Computed values

## monoclinic CoGe(110) with a tetragonal In(001) overlayer, fit 2
r2SCAN+rVV10 results
work of separation: 2.43 J/m²
shortest film–substrate distance: 2.58 Å
contact potential difference: -0.751 eV

## hexagonal LiO(0001) with a monoclinic MoO₂(010) overlayer
r2SCAN+rVV10 results
remark: this method failed a lab check: work of separation
work of separation: 0.701 J/m²

## trigonal CdAs₂O₆(101̄0) with a tetragonal HgCdTe₂(100) [zincblende (110)] overlayer
r2SCAN+rVV10 results
work of separation: 0.472 J/m²
shortest film–substrate distance: 2.04 Å
interfacial dipole: -1.77 eV

## cubic TaN(100) with a cubic Th(100) overlayer
r2SCAN+rVV10 results
work of separation: 2.55 J/m²
shortest film–substrate distance: 2.46 Å
contact potential difference: 0.517 eV

## P63/mmc InGaO3(11-20) on R-3m CuAlO2(01-12)
r2SCAN+rVV10 results
work of separation: 1.12 J/m²
shortest film–substrate distance: 1.93 Å
interfacial dipole: -0.858 eV

## cubic TiC(100) with an orthorhombic Nb₂B₃(111) overlayer
r2SCAN+rVV10 results
work of separation: 2.95 J/m²
shortest film–substrate distance: 1.62 Å
contact potential difference: -0.396 eV

## orthorhombic PdSe₂(001) with a hexagonal YB₂(112̄0) overlayer
r2SCAN+rVV10 results
remark: this method failed a lab check: work of separation
work of separation: 1.79 J/m²

## rhombohedral PdCoO₂(0001) with a tetragonal Sn(101) overlayer, fit 4
r2SCAN+rVV10 results
work of separation: 3.74 J/m²
shortest film–substrate distance: 2.59 Å
contact potential difference: -0.0815 eV

## tetragonal Ag₂ZnSnS₄(001) with a cubic Ag(111) overlayer
r2SCAN+rVV10 results
remark: this method failed a lab check: work of separation
work of separation: 0.876 J/m²

## monoclinic Al₂O₃(100) with a cubic ZrRh₃(100) overlayer
r2SCAN+rVV10 results
remark: this method failed a lab check: work of separation
work of separation: 1.51 J/m²

## Im-3m Na(111) on P63/mmc Hf3Al3C5(0001)
r2SCAN+rVV10 results
work of separation: 0.971 J/m²
shortest film–substrate distance: 2.92 Å
contact potential difference: -0.575 eV

## Fm-3m Ag(111) on I41/a SrMoO4(112)
r2SCAN+rVV10 results
remark: this method failed a lab check: work of separation
work of separation: 0.571 J/m²

## cubic BAs(110) with a rhombohedral InSe(0001) overlayer, fit 3
r2SCAN+rVV10 results
work of separation: 0.259 J/m²
shortest film–substrate distance: 3.61 Å
interfacial dipole: -0.00486 eV

## cubic Si(100) with a cubic NaCl(100) overlayer
r2SCAN+rVV10 results
work of separation: 0.325 J/m²
shortest film–substrate distance: 2.88 Å
interfacial dipole: -1.77 eV

## tetragonal CaWO₄(112) with a rhombohedral PdCoO₂(011̄2) overlayer
r2SCAN+rVV10 results
remark: this method failed a lab check: work of separation
work of separation: 0.856 J/m²

## orthorhombic Cu₂MgSiS₄(110) with a rhombohedral PtCoO₂(011̄2) overlayer
r2SCAN+rVV10 results
remark: this method failed a lab check: work of separation
work of separation: 0.762 J/m²